Computed values

| Compound | Space group | Case | Method | Result |
|---|---|---|---|---|
| Ir2PtNiSi4 | Pm | +2.4% uniaxial strain along [100] | DFT-PBE | near-Fermi-level density of states (DOS, window half-width ≈ 0.2 eV) 0.284 states/eV per atom; energy difference ΔE with respect to the unstrained lattice 6.634 meV atom⁻¹; uniaxial tensile stress (negative in compression) 5.768 GPa |
| Cu5FeGa3Sn | Cmcm | - | DFT-PBE | largest local magnetic moment (spin contribution) 2.800 μ_B |